Simulation summary

Task: estimate the PBEsol+DMFT result for tetragonal rutile VO2 (5 GPa).
Answer: max. long-lived d moment (PM state) 0.614 μ_B, instantaneous d-shell moment (maximum over sites) 1.571 μ_B and quasiparticle mass enhancement 1.958

Task: estimate the DD-PBE0 result for BiGaTe3 (Cmc2_1).
Answer: calculated lowest direct bandgap 1.330 eV

Task: estimate the r²SCAN result for Ba2ZnO2BrCl (Cm).
Answer: V/N 24.2 Å³/atom

Task: estimate the WC result for TaAu (P4/nmm) (2:2 superlattice).
Answer: calculated energy band gap 0.00 eV

Q: What does r2SCAN+SOC give for Cs4BeBi2 (R-3m)?
A: The V/N is 53.1 Å³/atom.

Task: estimate the GW (G₀W₀@r2SCAN) result for Zn2SeTe (P3m1).
Answer: calculated energy band gap 1.76 eV
Measurements on ZnSe0.5Te0.5 (alloy, F-43m) find a band gap of 2.3 eV.

Task: estimate the r²SCAN result for La2O2Te (P-3m1) (remark: without LO-TO splitting).
Answer: top zone-centre optical mode 387 cm^-1

Task: estimate the r²SCAN result for K2I2BrCl (P1).
Answer: V/N 39.7 Å³/atom